DD-RSH-CAM predicts that Zn on Te's site in Zn3BeTe4 in P-43m has an ε(+/2+) − E_v of 0.92 eV, an E_c − ε(+/2+) of 2.24 eV, an ε(0/+) − E_v of 1.12 eV, a donor ionization energy (0/+) of 2.03 eV, an acceptor ionization energy (-/0) of 1.72 eV and an E_c − ε(-/0) of 1.44 eV. r2SCAN with HSE06 band edges predicts that Cl_S in S5Th2 in Pbcn, No. 60 (4c position, (x, y, z) = (0, 0.75, 0.25), growth chemical potentials minimizing the defect's E_form) (remark: further charges may be stable) has a charge-state +1 formation energy (E_F at the VB maximum) of -0.58 eV, a charge-state -1 formation energy (E_F at the VB maximum) of 3.82 eV, a charge-state -2 formation energy (E_F at the VB maximum) of 6.14 eV and a charge-state -3 formation energy (E_F at the VB maximum) of 8.30 eV. DFT (r2SCAN) gives a (110)-oriented Cu2HgS3SnTe surface in Cm, No. 8 (terminated by half a plane of Te, with Cu beneath and, on the other side, terminated by half a plane of Te, with Hg beneath) an average surface energy of the two slab faces of 0.44 J/m2 and an azimuthally averaged mean surface stress (tensile > 0) of 0.7 N/m. r2SCAN+rVV10 with HSE06 band edges gives Cl_S in AsBi2S2 in C2/m, No. 12 (4i site at (0.47, 0, 0.76), under the growth conditions most favorable for the defect) a formation energy ΔE_f with the Fermi level at the center of the bandgap of 0.22 eV. r2SCAN+rVV10 with HSE06 band edges predicts that Eu_Ba in Ba2SSe in R-3m, No. 166 has an ε(0/+) − E_v of 1.09 eV and a donor ionization energy (0/+) of 1.81 eV. DFT (r2SCAN) predicts that a (001)-oriented Ni2Si2Zr surface in I4/mmm, No. 139 (terminated by half a plane of Zr, with Si beneath) has an isotropic surface stress f (tensile positive) of 1.4 N/m. DFT (r2SCAN) gives dilute-limit Co incorporation in Cu6O8Y in Fm-3m, No. 225 (remark: it replaces Cu) a ΔH_sol at saturation of 0.58 eV, a solute misfit volume of 0.1 Å³ per solute atom and a magnetic moment m of the solute of -1.6 μB. DFT (r2SCAN) predicts that a (100)-oriented MnMoNb6 surface in I4/mmm, No. 139 (MnMoNb6-terminated, with MnMoNb6 beneath) has an isotropic surface stress f (tensile positive) of 2.6 N/m. r2SCAN+rVV10 with HSE06 band edges predicts that Ge_P in fibrous red P in P-1, No. 2 (Wyckoff site 2i, x = 0.29, y = 0.37, z = 0.33) has a PL band width W(300 K) for electron capture by the 0 state of 0.29 eV. DFT (r2SCAN) predicts that the (101) surface of MgGeAs2 in I-42d (ending in half a plane of As over Mg) has a displacement of surface arsenic atoms away from the middle of the slab of -0.34 Å. hybrid DFT (HSE06) gives the As_Si-V_Si complex in low quartz (O2Si) (remark: As_Si–v_Si(-1) has rearranged away from the named sites; the host may rearrange around As_Si–v_Si(-1)) a pairing energy (E_F = E_v + E_g/2, positive = bound) of 2.92 eV. r2SCAN with HSE06 band edges gives Sr_Na in NaO3P in P-1, No. 2 (Wyckoff site 2i, x = 0.42, y = 0.74, z = 0.7) an ε(-/+) − E_v of 5.04 eV and an E_c − ε(-/+) of 2.16 eV.